Computed values

## monolayer AlInSe<sub>3</sub> in the α-In<sub>2</sub>Se<sub>3</sub> structure with atomic sequence Se–Al–Se–In–Se from bottom to top, polarization-flipped form with the fourfold metal on top, at the lattice of the polar form with the fourfold metal at the bottom
r2SCAN+rVV10 results
remark: not checked against measurements
shortest Al-Se distance (Al with 6 neighbors): 2.54 Å
longest Al-Se distance (Al with 6 neighbors): 2.72 Å
shortest In-Se distance (In with 4 neighbors): 2.52 Å
longest In-Se distance (In with 4 neighbors): 2.61 Å